Computed values

At the r2SCAN+rVV10 level, SnPbGeBr6 in P312 shows a volume per atom of 32.8 Å³/atom.